Computed values

compound	case	method	remark	S 2p ΔBE due to the defect (initial state, single atom, r = 2.2 Å from the defect centre) [eV]	S 2p ΔBE due to the defect (initial state, single atom, r = 2.3 Å from the defect centre) [eV]	Mo 3d ΔBE due to the defect (initial state, single atom, r = 2.7 Å from the defect centre) [eV]	Mo 3d ΔBE due to the defect (initial state, single atom, r = 2.9 Å from the defect centre) [eV]	Mo 3d ΔBE due to the defect (initial state, single atom, r = 3.3 Å from the defect centre) [eV]	O 1s ΔBE due to the defect (initial state, single atom, r = 3.3 Å from the defect centre) [eV]
amorphous SiO₂ on single-layer MoS₂	S vacancy with added 2 F (charge 0; 0.8 Å into the monolayer MoS2 from the interface; nearest its centre are F at 1.6 Å, S at 2.2 Å and S at 2.3 Å) in a stack	PBEsol on HSE06+D3(BJ) geometries	atoms' shifts narrowly missed their lab check; one small model of the interface	0.13	0.13	0.45	0.40	0.09	-0.24